First-principles data

[MS-B86bl] Mn3PtN in P-4m2: E_f = -0.5 eV per atom
[SOGGA] intermetallic Au2CuAg2Sn in R3m, No. 160 (remark: doubtful: it includes the strain energy of another functional's geometry): E_f = 0.2 eV per atom
[PET-MAD-S 1.6 (machine-learned potential)] rubidium lithium zinc fluoride RbLiZnF6 in P312, No. 149: E_f = -2.2 eV per atom
[HSE06 hybrid DFT] palladium gold germanide Pd4Au4Ge in I4/mmm, No. 139: E_f = -0.2 eV per atom
[vdW-DF3-opt1] BaSc2S2Se2 in Cccm: E_f = -1.9 eV per atom
[PET-OMat-S (machine-learned potential)] SnPb4S2Se3 in Imm2, No. 44: E_f = -0.5 eV per atom
[r2SCAN meta-GGA] yttrium palladium silicide YPd6Si in P4/mmm, No. 123: E_f = -0.6 eV per atom
[GGA-PBEsol] lead cadmium telluride PbCd3Te4 in Cm, No. 8: E_f = -0.3 eV per atom
[SCAN+rVV10] ZrWS3Se in P3m1, No. 156: E_f = -1.1 eV per atom
[r2SCAN meta-GGA] TiZrSSe3 in P3m1, No. 156 (remark: doubtful: it includes the strain energy of another functional's geometry): E_f = -1.5 eV per atom
[r2SCAN meta-GGA] lithium zinc gallium oxide LiZn2GaO4 in I-42m, No. 121: E_f = -1.9 eV per atom
[r²SCAN+D3(BJ)-ATM] cesium rubidium gold phosphide CsRbAuP in P21/m, No. 11: E_f = -0.6 eV per atom
[PET-OMat-S (machine-learned potential)] hafnium gallium phosphide Hf2GaP in Cmcm, No. 63: E_f = -0.9 eV per atom
[optB88-vdW] NaBaAgSnSe4 in I-4, No. 82 (remark: doubtful: it includes the strain energy of another functional's geometry): E_f = -1.0 eV per atom
[optB88-vdW] strontium iridium gallium nitride Sr2IrGaN in P4/mmm, No. 123 (remark: doubtful: it includes the strain energy of another functional's geometry): E_f = -0.6 eV per atom
[r²SCAN+D3(BJ)-ATM] palladium indium arsenide Pd5InAs in P4/mmm, No. 123: E_f = -0.5 eV per atom
[r²SCAN+D3(BJ)+SOC] HgZn2SSe2 in P3m1: E_f = -0.7 eV per atom
[r²SCAN+SOC] BaCuZn3 in I4mm: E_f = -0.1 eV per atom
[MACE-MPA-0 (machine-learned potential)] RuPtGeSi in Pmc21, No. 26: E_f = -0.5 eV per atom
[DFT-LDA] MgLaCu2 in R-3m: E_f = -0.1 eV per atom
[mBEEF] titanium selenide Ti2Se in P63/mmc, No. 194: E_f = -0.7 eV per atom
[MS-PBEl] gallium aluminum telluride GaAlTe3 in R3c, No. 161: E_f = -0.2 eV per atom
[TM] Ni6SiGa in P4/mmm, No. 123: E_f = -0.4 eV per atom
[r2SCAN meta-GGA] Sr2H2O2ClBr in P3m1, No. 156: E_f = -2.3 eV per atom
[SevenNet-l3i5 (machine-learned potential)] intermetallic Ca2AuCu in Fm-3m, No. 225: E_f = -0.4 eV per atom
[GGA-PBEsol] intermetallic Ca2AgAl7 in P-4m2, No. 115: E_f = -0.2 eV per atom
[r²SCAN+rVV10] Ge2Sn2S3Te in Amm2, No. 38: E_f = -0.3 eV per atom
[TM] intermetallic Mg3Sc2Ru in P4/mmm, No. 123: E_f = -0.2 eV per atom
[PET-MAD-S 1.6 (machine-learned potential)] Mg3Zn2Sn in P4/mmm: E_f = -0.1 eV per atom
[optB86b-vdW] Sr4GeTe5 in I4/mmm, No. 139 (remark: doubtful: it includes the strain energy of another functional's geometry): E_f = -1.4 eV per atom
[r²SCAN+SOC] HfZr3B4 in Cm: E_f = -0.7 eV per atom
[MACE-MPA-0 (machine-learned potential)] Pb4Ge3Si3 in Imm2, No. 44: E_f = 0.3 eV per atom